Simulation summary

r2SCAN predicts that Sn3GeO5 in P21 (temperature: 300, carriers: holes, doping: 19) has an AMSET p-type PF_best/PF_worst at 300 K and the optimal doping for the best axis of 2.5, a peak p-type ZT at 300 K with an assumed lattice thermal conductivity of 0.11, a deformation potential constant for holes of 2.4 eV, an electronic dielectric constant supplied to AMSET of 5.5 and a total (electronic + ionic) dielectric constant passed to AMSET of 26.6.

r2SCAN predicts that Ag2Al2SeS3 in C2 (temperature: 300, carriers: holes, doping: 19) has an AMSET p-type PF_best/PF_worst at 300 K and the optimal doping for the best axis of 2.6, a peak p-type ZT at 300 K with an assumed lattice thermal conductivity of 0.39, a deformation potential constant for holes of 1.3 eV, an electronic dielectric constant supplied to AMSET of 5.5 and a total (electronic + ionic) dielectric constant passed to AMSET of 7.9.